With transition-state theory on optB88-vdW//r²SCAN+rVV10, we obtain for MoCl5 adsorbed on a full inhibitor layer of ethanethiol (bound by EtSH → C2H5S* + ½ H2; 5.9 per nm²), less one molecule per cell, on clean Mo(110) surface (1.54 nm² cell) (remark: not checked against measurements; the inhibitors move aside, over an unknown barrier; with estimated vibrations) a Arrhenius activation energy of molecular desorption (400 °C) of 3.31 eV, a log10 of the rate constant of molecular desorption in s⁻¹ (250 °C) of -13.8, a log10 of the rate constant of molecular desorption in s⁻¹ (400 °C) of -6.7 and a log10 of the rate constant of molecular desorption in s⁻¹ (550 °C) of -2.2. With HSE06//r²SCAN+rVV10, we obtain for initially clean amorphous InGaZnO₄ after adsorption of 6.0 HF/nm² (1.16 nm² cell) (remark: a rebuilt layer, which a real surface needn't reach; one patch of a glass that a learned potential made) a highest occupied level of the slab's upper half (relative to vacuum) of -7.53 eV and a lowest unoccupied level of the slab's upper half (relative to vacuum) of -4.08 eV. Calculations on interstitial Se inside the layer in free-standing monolayer 2H-MoSe2 with HSE06 hybrid DFT yield a most stable charge with Fermi level in mid gap of 0.00 e, a highest stable charge of 1 e and a lowest stable charge of -1 e. Calculations on the gas-phase electron-impact dissociative ionization e + HfI₃ → HfI₂⁺ + I + 2e with B2GP-PLYP-D3(BJ)//ωB97X-D3(BJ) (remark: not checked against measurements; includes a large, rough spin-orbit shift) yield a thermochemical threshold energy at 0 K of 10.92 eV. With r²SCAN+rVV10//rev-vdW-DF2, we obtain for the surface ring cyclo[C(CH₃)(SiCl₃)CHCHCHCH] on Si-terminated PtSi(011) (in the setting with b < a < c) (remark: the same calculation in rev-vdW-DF2 missed its lab check) an adsorption energy (negative if bound) of -2.21 eV and a formation energy (against CH4(g), SiH4(g), HCl(g) and H2(g)) of 2.55 eV. Calculations on ZrMoGe (Pnma, no. 62) (r2SCAN structure, axes b < a < c) with LAK yield a ballistic conductance per area (across the (111) plane) of 0.289 ×10¹⁵ S/m². Calculations on a Si monovacancy near the interface between Si₃N₄ and Si(001) (9.3 Å into the Si from interface 2, at a site bonded to 4 Si) with r2SCAN meta-GGA (remark: one site in one model; a nearby site is lower; a lower state of another sort isn't counted; the defect moves or rebonds away from this site; the same calculation in HSE06 missed its lab check) yield an effective correlation energy U (charge 0) of 0.47 eV, an effective correlation energy U (charge -1) of 0.21 eV and an effective correlation energy U (charge -2) of 0.67 eV. Calculations on gaseous InMe (name: methylindium) with binary-encounter-Bethe (BEB) theory on Hartree-Fock orbitals with an ωB97M-V threshold (remark: not checked against measurements) yield a peak total electron-impact ionization cross section of 7.89 Å² and an electron energy at the peak of the ionization cross section of 66 eV. With r²SCAN + transition-state theory with a kT/h prefactor, we obtain for near-interfacial V_O in an amorphous HfO₂/InGaZnO₄ bilayer, both layers amorphous (1.5 Å into the amorphous HfO2 from interface 2, total charge +2, reaction: among the atoms of H in the O vacancy + H on a nearby anion, a step that breaks Hf-O, Hf-O, Hf-O and O-H and forms Hf-O, Hf-O and O-H) (remark: one path at one site in one model; a more direct path may be much lower; not checked against measurements) a log10 of the zero-point-corrected forward rate per second (at 125 °C) of -3.1, a log10 of the zero-point-corrected forward rate per second (at 400 °C) of 3.7, a log10 of the zero-point-corrected reverse rate per second (at 125 °C) of -2.6 and a log10 of the zero-point-corrected reverse rate per second (at 400 °C) of 4.0. With r²SCAN+rVV10//rev-vdW-DF2, we obtain for the reaction Ti(C2H5)CpCl2* + H* → TiCpCl2* + C2H6* on Al-terminated γ-TiAl(110) (remark: the same calculation in rev-vdW-DF2 missed its lab check; the barrier may be far too high, as the path may not begin at the reactant's lowest pose; the slab's lower magnetic state isn't used) an activation barrier from the separately adsorbed reactants of 1.47 eV. With HSE06-D3(BJ)//r²SCAN+rVV10, we obtain for the reaction [C4H8O]* + Ru(PhEt)(Et-chd) → [C4H8O]Ru(PhEt)* + Et-chd (Ru(PhEt)(Et-chd) = (1-ethyl-1,4-cyclohexadiene)(ethylbenzene)ruthenium) at a full inhibitor layer of butanal (bound by butanal → C4H8O*; 0.9 per nm²) on NH₂/NH-terminated amorphous Si₃N₄ (4.3 NH₂/nm², 4.3 NH/nm²) (1.16 nm² cell) (remark: not checked against measurements; a spectator ligand has slipped on or left its metal; its edge-sharing tetrahedra may be unusually reactive; one patch of a glass that a learned potential made; the slab has a lower form) a reaction energy (from the separated reactants to the adsorbed products) of 1.16 eV and a reaction energy (from the separated reactants to the separated products) of 2.11 eV. Calculations on SiCl₂I* → SiClI* + Cl* on the Si-terminated TaSi₂(101̄2) surface with rev-vdW-DF2 (remark: not checked against measurements) yield a reaction energy (each species adsorbed separately) of -0.14 eV. With PBEsol on r²SCAN geometries, we obtain for Au on Nb's site at the top of the slip by 1/2[1-11] on (110) in Nb (Im-3m) (remark: not checked against measurements) a segregation energy (on the site nearest the fault plane, negative if bound) of 0.208 eV and a segregation energy (on the lowest site near the fault, negative if bound) of 0.078 eV. Calculations on the surface reaction CHCN_ads → CH_ads + CN_ads over Co(0001) with optB88-vdW//rev-vdW-DF2 (remark: the same calculation in rev-vdW-DF2 missed its lab check) yield an activation barrier from the adsorbed reactant of 0.58 eV. With r2SCAN meta-GGA, we obtain for wurtzite Al0.67Sc0.33N with B on 16.7% of the cation sites ((0001) film at -1% biaxial strain, one quasi-random Al24Sc16B8N48 cell, uniform polarization reversal through the layered hexagonal structure) (remark: not checked against measurements) a switching barrier of 267.2 meV per formula unit and an energy of the reversed state relative to the start, with the dopants left in place of 26.1 meV per formula unit. Calculations on the reaction AlH(Me-amd)* → AlH* + Me-amd* on Al/Sc-terminated Al3Sc(111) (Me-amd: N,N'-dimethylacetamidinate) with RPBE//rev-vdW-DF2 (remark: DFT didn't follow the whole path) yield an activation barrier from the adsorbed reactant of 1.01 eV.